Computed values

At the r2SCAN+U level, LiMn(SO4)(OH) (P21/c) shows a manganese 3d occupation number per atom of 5.2, a centre of gravity of the occupied Mn 3d states with respect to the top of the valence band of -2.28 eV, a hydrogen 1s occupation number per atom of 0.3, a centre of gravity of the occupied H 1s states with respect to the top of the valence band of -6.85 eV, a sulfur 3p occupation number per atom of 1.2 and a centre of gravity of the occupied S 3p states with respect to the top of the valence band of -7.93 eV.